First-principles data

Formula; Functional; Remark; Shortest adsorbate-surface Ru-Ru bond length [Å]; Closest C(ads)–Ru(surf) contact [Å]; Closest O(ads)–Ru(surf) contact [Å]; d_max(C-C) within the adsorbate [Å]; Ruthenium–oxygen bond length in the adsorbate [Å]
RuO(CH2CHCHCH2) adsorbate on Ru(10-15); rev-vdW-DF2; a bond is so stretched that an adsorbate may be little more than its pieces; 2.46; 2.11; 2.02; 1.45; 1.86